First-principles data

Formula; Symmetry; Theory; Frequency of the lowest Γ-point optical mode (negative values denote imaginary frequencies) [cm⁻¹]
Cd2Zn2SSe3; P3m1; PET-OMAD-S (machine-learned potential); 28.78